First-principles data

orthorhombic K$_2$CaH$_3$F [Immm, no. 71], (001) biaxial strain, ε$_∥$ = +1%, ε$_⊥$ = 0
functional: DFT-HSE06
remark: without LO-TO splitting
highest optical phonon frequency at Γ: 1201 cm⁻¹